First-principles data

| Compound | System | Method | Remark | Result |
|---|---|---|---|---|
| HCOO adsorbed on Mo(321) already carrying 10.8 F adatoms per square nanometre | slab cell with a surface area of 1.11 nm² | rev-vdW-DF2 | - | adsorbate net charge from Bader charge analysis -0.60 e; adsorbate-induced work function change -0.16 eV; highest unscaled harmonic adsorbate frequency ω_max 2997 cm^-1 |
| gaseous InBrI | name: bromoiodoindium | G0W0@ωB97X-D3(BJ)//ωB97X-D3(BJ) | not checked against measurements | electron binding energy of occupied level 7, numbered downward from the highest with degenerate levels taken together 14.0 eV; electron binding energy of occupied level 8, numbered downward from the highest with degenerate levels taken together 20.9 eV; electron binding energy of occupied level 9, numbered downward from the highest with degenerate levels taken together 23.5 eV; electron binding energy of occupied level 10, numbered downward from the highest with degenerate levels taken together 25.5 eV; electron binding energy of occupied level 11, numbered downward from the highest with degenerate levels taken together 25.6 eV |